First-principles data

180° domain wall on (010) in ferroelectric orthorhombic Pca2_1 HfO2 with Y substituted for Hf at the wall (with the tetragonal pattern reversed and the polar layers in register, which is locally Pbca, at -2% biaxial strain across the polar axis, charge -1, defect at (0, 0, 0) of the non-polar parent's cell, one defect per 52 Å² of wall, wall moving with oxygen crossing the cation plane) was studied in LDA on r2SCAN+rVV10 geometries (remark: not checked against measurements), where its activation energy for motion of an equal area of pristine domain wall equals 0.775 eV.
Within r2SCAN+rVV10, Sn in place of Zn at the 180° domain wall on (21-30) in wurtzite ZnO (an IDB* with a kink every 2½ cells, whose step moves those kinks, charge +2, one defect per 89 Å² of wall) (remark: not checked against measurements) is found to have an activation energy for motion of an equal area of pristine domain wall of 0.491 eV.
an Si_Hf–V_O pair at the 180° domain wall lying in the (100) plane of the polar o-phase (Pca2₁) of Hf0.5Zr0.5O2 (tetragonal-reversing, in-register wall, planar cation ordering alternating along c, q=0, defect at (0, 0, 0) and (0.25, -0.25, 0.25) in non-polar parent coordinates, O(3-fold) site, wall area per defect 51 Å², cross-plane O path for wall motion) was studied in HSE06 on r2SCAN+rVV10 geometries (remark: not checked against measurements), where its activation energy for motion of an equal area of pristine domain wall equals 0.106 eV.
Within PBEsol on r2SCAN+rVV10 geometries, 180° domain wall on (010) in ferroelectric orthorhombic Pca2_1 HfO2 with Si substituted for Hf at the wall (polar layers in register with the tetragonal pattern kept, -2% biaxial strain normal to the polar axis, 0 charge state, defect at non-polar parent-cell coordinates (0, 0, 0), one defect per 52 Å² wall area, wall motion without O leaving its cation tetrahedron) (remark: not checked against measurements) is found to have an activation energy for motion of an equal area of pristine domain wall of 0.131 eV.
180° domain wall on (010) in ferroelectric orthorhombic Pca2_1 ZrO2 with N substituted for O at the wall (tetragonal order parameter of equal sign on both sides, polar layers in registry, charge q = -1, defect at (0.25, 0.25, 0.25) referred to the nonpolar parent cell, O site (CN 4), 54 Å² of wall per defect, wall moves by O shifting within its tetrahedral cation cage) was studied in r2SCAN+rVV10 (remark: not checked against measurements), where its activation energy for motion of an equal area of pristine domain wall equals 0.096 eV.
180° domain wall on (010) in ferroelectric orthorhombic Pca2_1 HfO2 with La substituted for Hf at the wall (polar layers in register with the tetragonal pattern kept, +1% biaxial strain normal to the polar axis, -1 charge state, defect at non-polar parent-cell coordinates (0, 0, 0), one defect per 53 Å² wall area, wall motion without O leaving its cation tetrahedron) was studied in LDA on r2SCAN+rVV10 geometries (remark: not checked against measurements; may be far too low, as this method favours a form midway through the step), where its activation energy for motion of an equal area of pristine domain wall equals 0.255 eV.